First-principles data

compound, symmetry, case, method, remark, result
Rh2Pd13, P-1, "(010) surface, 11.6 Å film", r²SCAN, doubtful, largest spin moment on one atom 1.496 μB
Sc4Pt3Ga, No. 166, "substitutional indium on the gallium site (In_Ga), 1 in 4", BEEF-vdW, -, density of states within about 0.4 eV of the Fermi level 0.680 states/eV per atom